Simulation summary

r²SCAN molecular dynamics gives one impact of a neutral 15 eV Ar atom on clean Ru(0001) surface (incident along the normal, aimed at a point 0.1 Å from the highest Ru atom, on a line that passes 0.10 Å from Ru at the top and 1.48 Å from Ru 2.0 Å below the top, slab at 0 K, depths below the host's highest atom, negative above it) (remark: one trajectory, not a mean) a distance from the projectile to the nearest atom at 68.9 fs of 3.71 Å and a distance from the projectile to the nearest atom at 82.5 fs of 4.19 Å. HSE06 predicts that wurtzite AlN co-doped with Sr (25% of cation sites) and Ti (25% of cation sites) (stress-free, one quasi-random Al24Sr12Ti12N48 cell) has a static dielectric constant perpendicular to c at fixed strain of 11.83 and a clamped static relative permittivity along the c axis of 14.56. RPBE//r²SCAN+rVV10 predicts that the etch step *HfBr2 + HBr(g) → *HfBr2-Br + H (on 1 O) (HBr splitting its H-Br bond; once the site has reacted with 2 HBr) on clean monoclinic HfO2(001) surface (1.06 nm² cell) (remark: not checked against measurements; the surface is metastable, as it has a lower form) has an adsorption energy before reaction (negative if bound) of 0.11 eV. r2SCAN gives GaN (space group P63mc) (wurtzite structure, under a constant hydrostatic tension of 2 GPa, in tension along [0001], other stresses relaxed, stress and strain counted from the hydrostatic state) a lowest phonon frequency at 12.5% tensile strain (small-supercell wavevectors, translational modes excluded, negative if imaginary) of 2.99 THz. r2SCAN gives W (space group Im-3m) (in shear on (112) along [11-1], other stresses relaxed) (remark: past the first instability in r2SCAN) an energy increase ΔE relative to the unsheared crystal at 31.5% shear strain of 550.2 meV per atom, an energy increase ΔE relative to the unsheared crystal at 35% shear strain of 647.5 meV per atom, an energy increase ΔE relative to the unsheared crystal at 38.5% shear strain of 746.9 meV per atom and an energy increase ΔE relative to the unsheared crystal at 42% shear strain of 845.8 meV per atom. r2SCAN gives an O atom (neighbours Ga at 1.86 Å (which has 3 O), In at 2.12 Å (6 O), In at 2.16 Å (6 O), In at 2.37 Å (6 O); 2.91 Å from the defect) at an O vacancy (charge +1; the missing O was bonded to 1 In, 1 Ga and 2 Zn; nearest metals Ga at 1.9 Å, Zn at 2.0 Å, Zn at 2.3 Å, In at 2.5 Å and Zn at 3.0 Å) in a-InGaZnO4 model prepared by cooling at 3 K/ps (remark: a learned potential made the glass; this form is never the stable one in HSE06) a site-projected s spin magnetisation (PAW sphere) of 0.005 electrons and a p-orbital spin population in the atom's PAW sphere of 0.052 electrons. optB88-vdW//rev-vdW-DF2 gives CH3CCHCCH3_ads → CH3CCHCCH2_ads + H_ads on aluminum-terminated theta-phase CuAl2(001) (remark: the same calculation in rev-vdW-DF2 missed its lab check) an energy barrier for the surface reaction from the adsorbed initial state of 1.17 eV. rev-vdW-DF2//r²SCAN+rVV10 gives OCH3 on hydroxylated α-Al2O3(0001) with 15.3 bridging OH per nm² (coverage 0.73 per nm², intact) (remark: not checked against measurements) an E_ad (negative values indicate attraction to the surface) of -0.60 eV. r²SCAN (VASP) predicts that an interstitial copper atom at a (0001) fault with stacking sequence (4,1) in SiC (space group P63mc) (4H polytype, Zhdanov numbers counted towards the Si face, charge +1) (remark: not checked against measurements; uncertain by about 0.005 eV from the potential step across the fault) has an energy of segregation from the guest's lower-energy side of the polar fault to its preferred site within or next to the fault (negative when bound) of 0.009 eV. scalar-relativistic LDA predicts that an isolated system of one neutral selenium atom and one neutral barium atom (lowest electronic state found, spin-unrestricted) (remark: unlike r2SCAN's) has a net unpaired electron count at an internuclear distance of 1.4 Å of 0.00. DLPNO-CCSD(T)/CBS//B3LYP-D4 plus ωB97M-V/SMD solvation with no outer waters predicts that the formation of [Ge(C2H3O2)(OH)5]²⁻ from [Ge(OH)6]²⁻ and C2H4O2 in aqueous solution with release of H2O (ligand, in any protonation state: acetate) (remark: not checked against measurements, and ωB97M-V/SMD's mean absolute error on binding constants is 8.1 log units) has a log K at 25 °C of 7.6. r²SCAN on HSE06 geometries gives F substituting for O in monoclinic ZrO2 (charge 0, spin 1/2, on the O site with 3 Zr at a mean 2.09 Å, about C1 symmetry, nucleus: Zr with 7 O at 2.03 to 2.29 Å, 3.95 Å from the atom with the most spin) (remark: hardly checked against measurements for such a metal; the orbital term is left out, and may be large; the isotropic part lacks core polarization; in a test radical the isotropic part was over 25% off the all-electron value) a ⁹¹Zr dipolar hyperfine term T (A∥ = a_iso + 2T) of 0.97 MHz. RPBE//r²SCAN+rVV10 predicts that the reaction H* + H* → H2(g) (recombinative desorption) at two bonded surface atoms (Ga-H and N-H) on otherwise clean Al0.5Ga0.5N(10-10) surface (1.27 nm² cell) (remark: not checked against measurements; one random arrangement of the alloy) has a reaction energy with products at infinite separation of 1.57 eV, a ΔE_rxn (adsorbed products, before desorption) of 1.61 eV and an energy of desorption of the gaseous product of -0.04 eV. ωB97X-D3(BJ) gives gaseous NbO2Br (name: bromodioxoniobium) a Hirshfeld atomic charge of Nb of 1.02 e, a charge on each oxygen atom by Hirshfeld partitioning of -0.40 e and a Hirshfeld atomic charge of Br of -0.22 e. HSE06 on r²SCAN geometries predicts that a Zn atom (neighbours O at 1.91, 1.94, 2.06 and 2.10 Å; nearest metal Zn at 2.77 Å; 3.77 Å from the defect) at interstitial H (charge +1; as a hydroxyl; nearest metals Ga at 2.5 Å, Ga at 2.5 Å, In at 2.6 Å, Ga at 2.9 Å and Ga at 3.3 Å) in amorphous In-Ga-Zn oxide (In:Ga:Zn = 1:2:1) (remark: such values missed their lab check; a learned potential made the glass) has an electric quadrupole interaction constant C_Q(⁶⁷Zn) of -31.8 MHz and an EFG asymmetry parameter η of 0.65. rev-vdW-DF2//r²SCAN+rVV10 predicts that the reaction SiH4(g) → SiH3* + H* (dissociative adsorption; SiH3 goes to the As atom and H to the Ga atom) at two bonded surface atoms (bare Ga and bare As) on clean GaAs(110) surface (1.35 nm² cell) (remark: not checked against measurements) has an adsorption energy before reaction (negative if bound) of -0.29 eV and a ΔE_rxn from the separated reactants to the product of -0.50 eV. PBEsol + transition-state theory with r²SCAN vibrations gives a vacant Li site in LiAl (space group Fd-3m) (remark: the same calculation in r2SCAN missed its lab check on diffusion in compounds; the barrier is too low for transition-state theory) a log10 of the defect diffusion coefficient in cm²/s at 300 °C of -3.6. transition-state theory on optB88-vdW//r²SCAN+rVV10 predicts that butanethiol adsorbed on (101) face of α-cristobalite (SiO2) bearing 4.9 single silanol groups per square nanometer (1.63 nm² cell) (remark: not checked against measurements) has an activation energy of non-dissociative desorption at 250 °C (Arrhenius) of 0.71 eV, a log10 of the rate coefficient for molecular desorption in s⁻¹ at 150 °C of 9.0, a log10 of the rate coefficient for molecular desorption in s⁻¹ at 250 °C of 10.6, a log10 of the rate coefficient for molecular desorption in s⁻¹ at 350 °C of 11.7 and a log10 of the rate coefficient for molecular desorption in s⁻¹ at 450 °C of 12.5. transition-state theory on ωB97M-V//PBE0-D3(BJ) with Lindemann falloff predicts that the gas-phase reaction SiH2F2 → SiF2 + H2 (remark: this method missed its lab check on main-group rates) has a log10 k(T, p) in s⁻¹ for T = 300 °C, p = 100 Pa, bath gas N2 of -19.1. PBEsol predicts that randomly distributed Al vacancies in Al2Ti (space group Cmmm) (6.2 per 100 lattice sites, or 9% of the Al sites) has a root mean square deviation (RMSD) of atomic positions from the lattice sites of 0.06 Å and a largest principal strain against the perfect crystal at equal volume (in any cell, uncertain by up to 2 points) of 0.7 %. TASK on r²SCAN geometries predicts that Si3Ge (space group P-4m2) with 4.17% of the Si atoms replaced by In (1.5×10²¹ cm⁻³) (ordered alloy, periodic array of neutral dopants, site beside 2 Si and 2 Ge, at the undoped r2SCAN lattice, site symmetry mm2, no spin-orbit coupling) (remark: the same calculation in HSE06 missed its lab check; another form is close in energy, and other methods may prefer it) has an optical (conductivity) effective mass of holes in the c direction (undoped host, RBA, same carrier density) of 0.344 m0 and a Drude optical mass transverse to c for the rigid valence bands of the undoped host with the same number of holes of 0.343 m0. HSE06-D3(BJ)//r²SCAN+rVV10 gives the etch reaction LaF3(s) + 2 CH4(g) → LaF(CH3)2(g) + 2 HF(g) of bulk solid phase of LaF3 (space group P-3c1) (remark: only r2SCAN+rVV10 has a lab check's verdict) a net reaction energy per atom removed of 9.90 eV. r²SCAN+rVV10 predicts that an unsupported 6-cation-layer (001) slab cleaved from ferroelectric o-HfO2 (Pca21) (polar axis c, 1×2 cell, with 2 × (OH⁻ added on the positive face and H⁺ added on the negative face), doped with 2 In for Hf and 1 O vacancy per 52 Å² cell, dopants in the outermost cation layer at the polarization's negative face) (remark: not checked against measurements) has a ⟨ECoN⟩ of In of 4.9, a ⟨d_bond⟩ of In of 2.115 Å, a mean net atomic charge of In from Bader analysis of 1.92 e, a smallest indium–indium spacing of 3.68 Å, a closest In-to-O-vacancy distance of 2.19 Å and a mean change in the vectors of bonds distant from the dopant sites of 0.01 Å. ωB97M-V//ωB97X-D3(BJ) predicts that the breakup of a free Ni(O2CH) molecule into atomic nickel and O2CH⁻ on electron capture (remark: not checked against measurements) has a thermochemical reaction threshold ΔE(0 K) of 0.72 eV. transition-state theory with Eckart tunneling on r²SCAN-D4//ωB97X-D3(BJ) gives the gas-phase conversion of HfI4 to Hf(NH2NH)I3 via protonolysis by N2H4 with release of HI (remark: the same calculation in ωB97M-V missed its lab check on rates) a log10 rate constant (cm3 molecule-1 s-1, 100 °C, high-P limit) of -11.0, a log10 rate constant (cm3 molecule-1 s-1, 200 °C, high-P limit) of -11.5, a log10 rate constant (cm3 molecule-1 s-1, 300 °C, high-P limit) of -11.9 and a log10 rate constant (cm3 molecule-1 s-1, 400 °C, high-P limit) of -12.1. CCSD(T)//ωB97X-D3(BJ) predicts that the gas-phase ion-pair formation e⁻ + AlH2Cl → AlH2⁺ + Cl⁻ + e⁻ (remark: not checked against measurements) has a thermochemical reaction threshold ΔE(0 K) of 8.71 eV. optB88-vdW//r²SCAN+rVV10 gives the reaction GaMe3 → GaMe2* + Me* (GaMe3 = trimethylgallium) at a full inhibitor layer of aniline (bound by aniline → C6H6N* + ½ H2; 2.6 per nm²) on clean Mo(110) surface (1.54 nm² cell) (remark: not checked against measurements; its electronic state is in doubt; the inhibitors move aside, over an unknown barrier) a reaction energy to the adsorbed products, relative to the separated reactants of 0.30 eV. ωB97M-V without VV10//ωB97X-D3(BJ) predicts that gaseous SnF4(SMe2) (name: (dimethyl sulfide)tetrafluorotin) has a dipole moment of 7.09 D. r²SCAN + spin-orbit coupling + Boltzmann transport predicts that TiAl3-type HfGa3 (remark: the same calculation in r2SCAN missed its lab check) has an electrical resistivity due to phonon scattering at 373 K, current along a of 14.4 μΩ·cm, a ρ_ph along the c axis at 373 K of 16.0 μΩ·cm and a direction-averaged phonon-limited resistivity at 373 K of 14.9 μΩ·cm. RPBE + dilute-defect thermodynamics gives a native Si interstitial in Rh2Si (space group Pnma) (Si-Rh dumbbell on Rh's site, lowest such form found) (remark: not checked against measurements) an effective formation energy at 300 °C in the stoichiometric crystal of 3.65 eV, an apparent activation energy of defect formation at 300 °C for a 0.2 at.% Rh excess of 4.54 eV and an apparent activation energy of defect formation at 300 °C for a 0.2 at.% Si excess of 1.95 eV. HSE06 at r²SCAN's lattice predicts that a defect pair of Ga at a substitutional site and the C interstitial in Si-I (charge 0, C2v symmetry, local vibrational mode: the highest of 2) has a vibrational wavenumber in the harmonic approximation using a cell with 64 sites and a single k point of 967 1/cm. PBEsol ΔSCF on r²SCAN+rVV10 geometries predicts that a C atom (bonded to 2 H and 2 C) of gaseous trichloro(propyl)silane (Si(nPr)Cl3) (isolated molecule) has a C 1s CEBE (vs. vacuum, calibrated to one measured line) of 291.06 eV and a C 1s chemical shift referenced to the carbon atom bonded to 4 H in the free CH4 molecule of 0.22 eV.